low-density amorphous InGaZnO4 (4.75 g/cm³), O atom (bonded to 1 In and 2 Zn; 2.98 Å from the defect) at interstitial H (charge +1; as a hydroxyl; nearest metals Zn at 2.4 Å, Ga at 2.5 Å, Zn at 2.7 Å, Zn at 3.3 Å and Zn at 3.3 Å) by r2SCAN meta-GGA (remark: such values missed their lab check; a learned potential made the glass; includes a lasting rearrangement of the glass) -> NQCC C_Q for ¹⁷O 5.69 MHz, EFG asymmetry parameter η 0.11
amorphous InGaZnO_x (In/Ga/Zn molar ratio 5/1/6), O atom (bonded to 1 Ga and 3 Zn; 2.48 Å from the defect) at an O vacancy (charge +2; the missing O was bonded to 2 In and 1 Ga; nearest metals In at 2.2 Å, Ga at 2.5 Å, Zn at 3.2 Å, Zn at 3.3 Å and In at 3.3 Å) by HSE06 on r2SCAN geometries (remark: such values missed their lab check; a learned potential made the glass; includes a lasting rearrangement of the glass) -> NQCC C_Q for ¹⁷O 3.86 MHz